compound, space group, theory, result
C12HNF10, C2, r2SCAN+rVV10 shifted to the HSE06 gap, static refractive index n(0) 1.73; electronic dielectric constant 2.98; index of refraction at 589 nm 1.77; Δn (long-wavelength limit) 0.399; birefringence Δn at 589 nm 0.456; Vd 20
Ta(NH3)3F5, P21/c, r2SCAN+rVV10 shifted to the HSE06 gap, static refractive index n(0) 1.58; electronic dielectric constant 2.51; index of refraction at 589 nm 1.60; Δn (long-wavelength limit) 0.016; birefringence Δn at 589 nm 0.017; Vd 67
C7H13NO2, P-1, r2SCAN+rVV10 shifted to the HSE06 gap, static refractive index n(0) 1.61; electronic dielectric constant 2.61; index of refraction at 589 nm 1.63; Δn (long-wavelength limit) 0.089; birefringence Δn at 589 nm 0.095; Vd 68
Li2CaMg2Si2 (lithium calcium magnesium silicide), R-3m, r2SCAN shifted to the HSE06 gap, static refractive index n(0) 3.64; electronic dielectric constant 13.3; index of refraction at 589 nm 5.47; Δn (long-wavelength limit) 0.237; birefringence Δn at 589 nm 0.203; photon energy at which the direct absorption coefficient reaches 1 μm⁻¹ 1.64 eV
BaV2O6, C222, r2SCAN shifted to the HSE06 gap, static refractive index n(0) 1.97; electronic dielectric constant 3.88; index of refraction at 589 nm 2.03; Δn (long-wavelength limit) 0.078; birefringence Δn at 589 nm 0.083; Vd 24
C6H6N2O4, Pc, r2SCAN+rVV10 shifted to the HSE06 gap, static refractive index n(0) 1.73; electronic dielectric constant 2.99; index of refraction at 589 nm 1.77; Δn (long-wavelength limit) 0.192; birefringence Δn at 589 nm 0.224; Vd 27
Tl2Sr3I8 (thallium strontium iodide), C2/m, r2SCAN+rVV10 shifted to the HSE06 gap, static refractive index n(0) 1.94; electronic dielectric constant 3.75; index of refraction at 589 nm 2.01; Δn (long-wavelength limit) 0.041; birefringence Δn at 589 nm 0.050; Vd 18
Rb4LiI5 (rubidium lithium iodide), R-3m, r2SCAN+rVV10 shifted to the HSE06 gap, static refractive index n(0) 1.75; electronic dielectric constant 3.07; index of refraction at 589 nm 1.79; Δn (long-wavelength limit) 0.007; birefringence Δn at 589 nm 0.007; Vd 26
Sr2EuSbO6, R-3, r2SCAN shifted to the HSE06 gap, static refractive index n(0) 1.82; electronic dielectric constant 3.30; index of refraction at 589 nm 1.84; Δn (long-wavelength limit) 0.012; birefringence Δn at 589 nm 0.009; Vd 46
RbSrPdF6 (rubidium strontium palladium fluoride), Imma, r2SCAN shifted to the HSE06 gap, static refractive index n(0) 1.60; electronic dielectric constant 2.56; index of refraction at 589 nm 1.66; Δn (long-wavelength limit) 0.079; birefringence Δn at 589 nm 0.168; Vd 11
KZrS2F, P21/m, r2SCAN shifted to the HSE06 gap, static refractive index n(0) 2.18; electronic dielectric constant 4.77; index of refraction at 589 nm 2.36; Δn (long-wavelength limit) 0.456; birefringence Δn at 589 nm 0.661; photon energy at which the direct absorption coefficient reaches 1 μm⁻¹ 2.84 eV
HgNpGeI6, P312, r2SCAN+rVV10 shifted to the HSE06 gap, static refractive index n(0) 2.70; electronic dielectric constant 7.26; index of refraction at 589 nm 2.49; Δn (long-wavelength limit) 0.144; birefringence Δn at 589 nm 0.243; photon energy at which the direct absorption coefficient reaches 1 μm⁻¹ 0.74 eV
KNaBe2F6 (potassium sodium beryllium fluoride), C2/c, r2SCAN shifted to the HSE06 gap, static refractive index n(0) 1.35; electronic dielectric constant 1.83; index of refraction at 589 nm 1.36; Δn (long-wavelength limit) 0.003; birefringence Δn at 589 nm 0.003; Vd 140
CsTlSnSe3 (cesium thallium tin selenide), C2/m, r2SCAN+rVV10 shifted to the HSE06 gap, static refractive index n(0) 2.45; electronic dielectric constant 6.03; index of refraction at 589 nm 2.75; Δn (long-wavelength limit) 0.231; birefringence Δn at 589 nm 0.339; photon energy at which the direct absorption coefficient reaches 1 μm⁻¹ 2.48 eV
Nd2Hf2O5S2, I4/mmm, r2SCAN shifted to the HSE06 gap, static refractive index n(0) 2.19; electronic dielectric constant 4.79; index of refraction at 589 nm 2.26; Δn (long-wavelength limit) 0.011; birefringence Δn at 589 nm 0.018; Vd 24
K2AgIn3F12, R-3m, r2SCAN shifted to the HSE06 gap, static refractive index n(0) 1.44; electronic dielectric constant 2.07; index of refraction at 589 nm 1.45; Δn (long-wavelength limit) 0.018; birefringence Δn at 589 nm 0.019; Vd 68
BaAu2GeSe2S2, C2, r2SCAN+rVV10 shifted to the HSE06 gap, static refractive index n(0) 2.64; electronic dielectric constant 6.98; index of refraction at 589 nm 2.90; Δn (long-wavelength limit) 0.197; birefringence Δn at 589 nm 0.241; photon energy at which the direct absorption coefficient reaches 1 μm⁻¹ 2.45 eV
Na2RhF8 (sodium rhodium fluoride), C2/m, r2SCAN shifted to the HSE06 gap, static refractive index n(0) 1.69; electronic dielectric constant 2.87; index of refraction at 589 nm 1.80; Δn (long-wavelength limit) 0.185; birefringence Δn at 589 nm 0.211; photon energy at which the direct absorption coefficient reaches 1 μm⁻¹ 2.19 eV
C20H14F4N4O2, P-1, r2SCAN+rVV10 shifted to the HSE06 gap, static refractive index n(0) 1.76; electronic dielectric constant 3.11; index of refraction at 589 nm 1.80; Δn (long-wavelength limit) 0.277; birefringence Δn at 589 nm 0.301; Vd 27
Cs2ZnI4, Pnma, r2SCAN+rVV10 shifted to the HSE06 gap, static refractive index n(0) 1.87; electronic dielectric constant 3.51; index of refraction at 589 nm 1.93; Δn (long-wavelength limit) 0.016; birefringence Δn at 589 nm 0.017; Vd 23
RhO(OH) (rhodium(III) oxide hydroxide), Pmn21, r2SCAN shifted to the HSE06 gap, static refractive index n(0) 2.65; electronic dielectric constant 7.01; index of refraction at 589 nm 2.84; Δn (long-wavelength limit) 0.134; birefringence Δn at 589 nm 0.191; Vd 10
Mg3WO6 (magnesium tungsten oxide), R-3, r2SCAN shifted to the HSE06 gap, static refractive index n(0) 1.98; electronic dielectric constant 3.91; index of refraction at 589 nm 2.03; Δn (long-wavelength limit) 0.014; birefringence Δn at 589 nm 0.016; Vd 26
Ca3BiI3 (calcium bismuth iodide), Pm-3m, r2SCAN shifted to the HSE06 gap+SOC, static refractive index n(0) 2.39; electronic dielectric constant 5.70; index of refraction at 589 nm 2.65; photon energy at which the direct absorption coefficient reaches 1 μm⁻¹ 1.52 eV; computed onset energy in excess of the band gap Eg 0.02 eV; photon energy at which the direct absorption coefficient reaches 10 μm⁻¹ 2.36 eV
Fr3Hg2Cl7 (francium mercury chloride), I4/mmm, r2SCAN+rVV10 shifted to the HSE06 gap, static refractive index n(0) 1.90; electronic dielectric constant 3.60; index of refraction at 589 nm 1.98; Δn (long-wavelength limit) 0.000; birefringence Δn at 589 nm 0.007; photon energy at which the direct absorption coefficient reaches 1 μm⁻¹ 2.81 eV
TlNpTiO6 (thallium neptunium titanium oxide), P312, r2SCAN shifted to the HSE06 gap, static refractive index n(0) 2.24; electronic dielectric constant 5.01; index of refraction at 589 nm 2.42; Δn (long-wavelength limit) 0.190; birefringence Δn at 589 nm 0.222; photon energy at which the direct absorption coefficient reaches 1 μm⁻¹ 2.35 eV
Sr(IO3)2 (strontium iodate), P-1, r2SCAN shifted to the HSE06 gap, static refractive index n(0) 1.92; electronic dielectric constant 3.69; index of refraction at 589 nm 1.96; Δn (long-wavelength limit) 0.101; birefringence Δn at 589 nm 0.108; Vd 30
CsTlF2 (cesium thallium fluoride), C2/m, r2SCAN shifted to the HSE06 gap, static refractive index n(0) 1.74; electronic dielectric constant 3.03; index of refraction at 589 nm 1.78; Δn (long-wavelength limit) 0.023; birefringence Δn at 589 nm 0.029; Vd 27
Li2SnP2O7, P-1, r2SCAN shifted to the HSE06 gap, static refractive index n(0) 1.73; electronic dielectric constant 3.01; index of refraction at 589 nm 1.76; Δn (long-wavelength limit) 0.022; birefringence Δn at 589 nm 0.025; Vd 36
K7O2IBr2, I4/mmm, r2SCAN+rVV10 shifted to the HSE06 gap, static refractive index n(0) 1.66; electronic dielectric constant 2.75; index of refraction at 589 nm 1.72; Δn (long-wavelength limit) 0.014; birefringence Δn at 589 nm 0.007; photon energy at which the direct absorption coefficient reaches 1 μm⁻¹ 2.41 eV
Sr3MgRu2O9, P-3m1, r2SCAN shifted to the HSE06 gap, static refractive index n(0) 2.43; electronic dielectric constant 5.92; index of refraction at 589 nm 2.69; Δn (long-wavelength limit) 0.046; birefringence Δn at 589 nm 0.098; photon energy at which the direct absorption coefficient reaches 1 μm⁻¹ 2.87 eV
Tl4CaMn3F12 (thallium calcium manganese fluoride), Im-3m, r2SCAN+U shifted to the HSE06 gap, static refractive index n(0) 1.75; electronic dielectric constant 3.05; index of refraction at 589 nm 1.77; Vd 37; photon energy at which the direct absorption coefficient reaches 1 μm⁻¹ 4.75 eV; computed onset energy in excess of the band gap Eg 0.70 eV
RbTlSiTe2S, C2/m, r2SCAN+rVV10 shifted to the HSE06 gap, static refractive index n(0) 2.52; electronic dielectric constant 6.34; index of refraction at 589 nm 2.83; Δn (long-wavelength limit) 0.162; birefringence Δn at 589 nm 0.128; photon energy at which the direct absorption coefficient reaches 1 μm⁻¹ 2.39 eV